Calculated properties

CoCu(11-20) surface (R-3m), 7.5-Å-thick slab by GGA-PBEsol -> electronic DOS in a window of about ±0.2 eV centered on the Fermi energy 1.095 states/eV per atom, spin polarization ratio near the Fermi energy -65.00 %, max. atomic spin moment m_s 1.851 μB
cupric selenide(10-10) surface (P63/mmc), 6.7-Å-thick slab by LDA -> electronic DOS in a window of about ±0.2 eV centered on the Fermi energy 0.641 states/eV per atom
MnCo2Si, (110) film, about 8 Å thick, with Fe for the outermost Co by GGA-PBEsol (remark: doubtful) -> electronic DOS in a window of about ±0.2 eV centered on the Fermi energy 0.926 states/eV per atom
CoAl7 (P2/m), (110) surface, 9.6 Å film by GGA-PBEsol (remark: doubtful) -> electronic DOS in a window of about ±0.2 eV centered on the Fermi energy 0.443 states/eV per atom
ordered Zr0.8Ti0.2C(100) surface (C2/m), 14.2-Å-thick slab by PW91 -> electronic DOS in a window of about ±0.2 eV centered on the Fermi energy 0.351 states/eV per atom
TiB (Pnma), (010) surface, 7.6 Å film by GGA-PBE -> electronic DOS in a window of about ±0.2 eV centered on the Fermi energy 0.627 states/eV per atom
NbPS (Immm), (001) surface, 17.9 Å film by GGA-PBEsol -> electronic DOS in a window of about ±0.2 eV centered on the Fermi energy 0.429 states/eV per atom
PdZn(11-20) surface (R-3m), 5.7-Å-thick slab by GGA-PBEsol -> electronic DOS in a window of about ±0.2 eV centered on the Fermi energy 0.454 states/eV per atom
ZrTiN2 (P4/mmm) by GGA-PBE -> electronic DOS in a window of about ±0.2 eV centered on the Fermi energy 0.426 states/eV per atom, Fermi velocity averaged over the Fermi surface 7.173 10⁵ m/s
indium monobismuthide, (100)-oriented slab, thickness ≈ 10 Å, P substituted for the outermost Bi by GGA-PBE (remark: doubtful) -> electronic DOS in a window of about ±0.2 eV centered on the Fermi energy 0.287 states/eV per atom
Hf2Ti2CN(010) surface (Cmmm), 7.6-Å-thick slab by rev-vdW-DF2 -> electronic DOS in a window of about ±0.2 eV centered on the Fermi energy 1.006 states/eV per atom
niobium(IV) sulfide (R-3m), free-standing 2D crystal, layer number N = 1 by LDA -> electronic DOS in a window of about ±0.2 eV centered on the Fermi energy 0.602 states/eV per atom
MgIn2, (010)-oriented slab, ~9 Å thick ({001} of the parent tetragonal lattice) by GGA-PBEsol -> electronic DOS in a window of about ±0.2 eV centered on the Fermi energy 0.518 states/eV per atom
ruthenia(001) surface (P42/mnm), 4.6-Å-thick slab by vdW-DF-C09 -> electronic DOS in a window of about ±0.2 eV centered on the Fermi energy 0.674 states/eV per atom
lutetium nickel borocarbide(100) surface (I4/mmm), 7.0-Å-thick slab by GGA-PBE -> electronic DOS in a window of about ±0.2 eV centered on the Fermi energy 0.509 states/eV per atom
cobalt monophosphide(001) surface (Pnma), 10.9-Å-thick slab by revPBE -> electronic DOS in a window of about ±0.2 eV centered on the Fermi energy 0.394 states/eV per atom